Simulation summary

- InGaZnO$_4$ with an amorphous structure, In atom (bonded to 5 O; 3.23 Å from the defect) at an O vacancy (charge 0; the missing O was bonded to 3 In; nearest metals In at 1.7 Å, In at 1.8 Å, In at 2.1 Å, Zn at 3.1 Å and In at 3.2 Å): LAK on r²SCAN geometries (remark: such values missed their lab check, which had only other elements; a learned potential made the glass) ¹¹⁵In quadrupole coupling C_Q (eQV_zz/h) 195 MHz